1. amorphous GaZnO_x (Ga/Zn = 1/1), Ga atom (bonded to 4 O; 3.63 Å from the defect) at an O vacancy holding one H (charge +1; as H on metal; the missing O was bonded to 1 Ga and 2 Zn; nearest metals Zn at 2.0 Å, Ga at 2.1 Å, Zn at 2.3 Å, Ga at 2.9 Å and Ga at 3.2 Å): r²SCAN (remark: such values missed their lab check; a learned potential made the glass) nuclear quadrupole coupling constant C_Q of ⁷¹Ga 11.2 MHz, η (EFG) 0.35
2. Hf0.25Zr0.75O2 (polar orthorhombic Pca2₁) doped with Gd on 6.25% of the cation sublattice and charge-balanced by vacancies on 1.56% of O sites, zero external stress, one special quasi-random Zr23Hf7Gd2O63 cell, domain-wall-free switching with interchange of the spacer and polar layers: HSE06 on r2SCAN+rVV10 geometries (remark: not checked against measurements) energy barrier to polarisation reversal, ΔE_b 36.8 meV per formula unit